First-principles data

formula & space group & system & theory & calculated VBM–CBM gap [eV] & experiment \\
\hline
ordered Si0.25Ge0.75O2 & C2 & - & DFT-PBE & 3.6 & - \\
wurtzite aluminum nitride & P63mc & - & GW (G0W0@PBE) & 5.6 & band gap = 6.2 eV (2H, 300 K) \\
GeBi2P2I2 & R-3m & lattice fixed to that of GeBi2As2I2 & vdW-DF-cx & 0.2 & - \\
ordered In0.5Ga0.5P & P-4m2 & lattice fixed to that of InGaAs2 & DFT-PBEsol & 0.2 & unstrained In0.5Ga0.5P (alloy, F-43m): band gap = 1.9 eV (298 K, direct, disordered, lattice-matched to GaAs, spectroscopic ellipsometry) \\
H4MnO2Cl2 & C2/m & - & HSEsol & 4.9 & - \\
Sr2ZrHfO6 & Amm2 & at a pressure of 6 GPa & DFT-PBEsol & 3.6 & - \\
antifluorite rubidium sulfide & Fm-3m & biaxially strained by -1% in the (001) plane & HSE06@PBE & 2.9 & - \\
ordered Si0.5Ge0.5 & Pmma & - & GW (G0W0@PBE) & 0.9 & Si0.5Ge0.5 (alloy, amorphous): optical gap = 1.45 eV (film, hydrogenated a-Si,Ge:H, about 50 at.% Ge, glow discharge, Tauc plot) \\